Computed values

formula & space group & system & method & result \\
\hline
TaTiMo2Al12 & Fmmm & Ge substituting for Al (next to 8 Al and 4 Mo), 1 in 24 & DFT (PBEsol) & near-Fermi-level density of states (DOS, window half-width ≈ 0.4 eV) 0.381 states/eV per atom \\
tetragonal NbSiSb(101) slab & P4/nmm, no. 129 & d_slab = 13.3 Å & PET-MAD-S 1.6 (machine-learned potential) & surface energy per unit area 1.65 J m⁻² \\
cubic HfCo4Ag & F-43m, no. 216 & Al_Co, 1 out of 16 & PET-OMat-S (machine-learned potential) & substitution energy E_sub -0.87 eV \\
monoclinic ordered Ta0.4Nb0.6Ru & P2/m, no. 10 & v_Ta^{0}, supercell size: 30 atoms, reference: pure elements & DFT (PBEsol) & formation enthalpy 3.30 eV \\